Simulation summary

Within RPBE on rescaled r2SCAN geometries, a freestanding (001) thin film (t = 1.11 nm) of Al3Hf (I4/mmm) (D0₂₂ structure, 5 atomic layers, Al-terminated on both faces) (remark: not checked against measurements) is found to have a formation energy per atom relative to the bulk compound at 0 K (chemical potential of excess atoms taken from aluminum metal) of 0.231 eV per atom and an excess energy per unit nominal surface area at 0 K with metallic aluminum as the reference for surplus atoms of 1.17 J/m^2.

Co_Si in zinc-blende Si0.5Ge0.5 (an ordered alloy, charge 0, spin 1/2, about C3v symmetry, nucleus: Si with 4 Ge at 2.39 to 2.41 Å, 3.97 Å from the atom with the most spin, mean of 3 alike) was studied in DFT-HSE06 (remark: may be spin-contaminated), where its site spin magnetisation (Voronoi-cell integration) equals 0.008 electrons, its Ns↑ − Ns↓ in the atom's PAW sphere equals 0.002 electrons, its integrated p spin density inside the atomic PAW sphere equals 0.004 electrons and its d-projected spin magnetization within the atom's PAW sphere equals -0.001 electrons.

An O atom (bonded to 2 Ga and 2 Zn; 2.80 Å from the defect) at interstitial H (charge -1; as H on metal; nearest metals Zn at 1.7 Å, Ga at 1.7 Å, Zn at 2.7 Å, Zn at 3.0 Å and Zn at 3.1 Å) in amorphous Ga-Zn oxide (Ga:Zn = 1:2) was studied in DFT-r2SCAN (remark: not checked against measurements; a learned potential made the glass; usually not the lowest form at this charge; without the cell's charged background, about 0.2 eV higher per unit of positive charge; with the core hole its sign may differ), where its initial-state contribution to the O 1s binding energy shift from the average over O atoms in the defect-free film equals 0.44 eV and its initial-state contribution to the O 1s binding energy shift, referenced to the same atom with no defect present equals 0.37 eV.

MeNH2 adsorbed on bare monoclinic ZrO2(-111) (molecular adsorbate, areal density 0.75 nm⁻²) was studied in RPA@PBEsol//r2SCAN+rVV10 (remark: not checked against measurements), where its E_slab+ads − E_slab − E_ads,free equals -1.37 eV.

One impact of a neutral 35 eV Ar atom on structurally rearranged amorphous Si3N4 surface bearing NH2 and NH groups (θ = 0°, aim point 0.1 Å from the topmost Si atom, impact parameters 0.60 Å to H at 0.7 Å above the top and 0.66 Å to N at the top, T = 0 K, depth positive below the host's topmost atom and negative above) was studied in r2SCAN molecular dynamics (remark: one trajectory, not a mean; a learned potential made the glass), where its distance of the incident particle from the nearest target atom 1 fs into the simulation equals 2.98 Å, its distance of the incident particle from the nearest target atom 6 fs into the simulation equals 2.35 Å, its distance of the incident particle from the nearest target atom 11 fs into the simulation equals 1.77 Å, its distance of the incident particle from the nearest target atom 16.1 fs into the simulation equals 1.56 Å, its distance of the incident particle from the nearest target atom 21.2 fs into the simulation equals 1.68 Å and its distance of the incident particle from the nearest target atom 22.6 fs into the simulation equals 1.69 Å.

t-PbZr0.5Ti0.5O3(001) (space group P4mm) between Rh-terminated RhAl(001) electrodes in short circuit (17 cation planes thick, ending in (Zr,Ti)O2, ordered alloy, CsCl-type RhAl strained to fit the film, abrupt single-domain model) was studied in HSE06 band edges on the r2SCAN+rVV10 line-up (remark: this method missed its lab check; the electrode is strained by up to 5.2%; carriers spilled into the film in r2SCAN+rVV10, so barriers and fields reflect a pinned band edge, not the interface), where its electron barrier Φe at the interface with negative bound polarization charge equals 1.63 eV, its φBn at the interface where P points from the film into the electrode equals 0.16 eV, its hole Schottky barrier height with polarization pointing away from the interface equals 1.93 eV and its Φp (P pointing toward the interface) equals 3.40 eV.

Within DFT-PBEsol, a 4-atom Mg cluster on Al(111) (lowest form found, unreacted with the surface) (remark: the same calculation in r2SCAN+rVV10 missed its lab check; the program warned about an electronic state) is found to have a dissociation energy for loss of one atom as an isolated adatom of 0.45 eV.

Pca2₁ Hf0.75Zr0.25O2 with 6.25% Sr on cation sites, compensated by vacancies on 3.12% of O sites (stress-free, single Hf23Zr7Sr2O62 special quasirandom structure, lowest-barrier path found without constraints for polarization reversal in 32 formula units) was studied in DFT-PBEsol (remark: not checked against measurements), where its polarisation switching barrier equals 24.3 meV per formula unit.